According to r²SCAN, rhombohedral Pu₂RhCu₃ in No. 166 has a nearest neighbours (Cu–Cu) of 2.55 Å, a nearest neighbours (Rh–Cu) of 2.67 Å and a nearest neighbours (Pu–Rh) of 2.99 Å.
At the r2SCAN+rVV10 shifted to the HSE06 gap level, rhombohedral RaPuBr₆ in No. 148 shows a calculated onset above band gap of 0.00 eV, an onset of direct absorption at 10 per μm of 2.65 eV, a direct absorption at 589 nm of 1.2 per μm and an efficiency of an ideal solar cell 0.5 μm thick by direct absorption of 19.3 %.
At the r2SCAN+rVV10 level, rhombohedral Na₂PtBr₆ (sodium hexabromoplatinate) in No. 148 shows a bulk modulus of 17 GPa.
At the r²SCAN level, monoclinic Li₂MgRhO₄ in No. 10 shows a states at the Fermi level of 0.41 per eV per atom.
According to r²SCAN, tetragonal BaMg₂PtAg in No. 107 has a reflectance (450 nm) of 53 %, a reflectance (550 nm) of 65 %, a reflectance (633 nm) of 70 % and a reflectance (650 nm) of 71 %.
At the r²SCAN level, PdAu5In2 in Pbam shows an electrons per atom (filled shells, In 5p) of 2.3 and a band centre from the Fermi level (filled shells, In 5p) of -4.29 eV.
At the r2SCAN+rVV10 level, PaHS2 in R3m shows a hole mass (in the ab plane) of 5.8 m_e and a hole mass (along c) of 0.51 m_e.
At the r2SCAN+rVV10 level, monoclinic K₂Pa₂USe₆ in No. 12 shows a calculated band gap with spin-orbit coupling of 0.00 eV.
According to r²SCAN, monoclinic Na₄Li₅(BO₃)₃ in No. 15 has a mean electron mass of 0.61 electron masses.
At the r²SCAN level, GeO2 in R32 shows a mean electron mass of 0.49 electron masses.
At the r²SCAN level, hexagonal Ru₉Al₃B₈ in No. 189 shows a permittivity at 633 nm (ε1) of 10 and a permittivity at 633 nm (ε2) of 17.
According to r²SCAN, orthorhombic Ta₂P₅ in No. 62 has a calculated band gap of 0.00 eV.
According to r²SCAN, Hf4AlGe in P4/mcc has a mean Bader basin volume (Hf) of 18.9 Å³, a mean Bader basin volume (Al) of 20.9 Å³ and a mean Bader basin volume (Ge) of 21.8 Å³.
According to r2SCAN+rVV10, rhombohedral Ba₂PdGe in No. 160 has a nearest neighbours (Pd–Ge) of 2.59 Å, a nearest neighbours (Ba–Ge) of 3.33 Å and a nearest neighbours (Ba–Pd) of 3.33 Å.
According to r²SCAN, hexagonal SrAuAl in No. 187 has an interband ε2 (0.5 eV) of 39, an interband ε2 (0.75 eV) of 32, an interband ε2 (1 eV) of 13, an interband ε2 (1.25 eV) of 18, an interband ε2 (1.5 eV) of 15 and an interband ε2 (2 eV) of 8.2.
At the r2SCAN+rVV10 level, AlCl2F in Immm shows an electron mass (along a) of 0.54 m_e, an electron mass (along b) of 0.92 m_e and an electron mass (along c) of 1.1 m_e.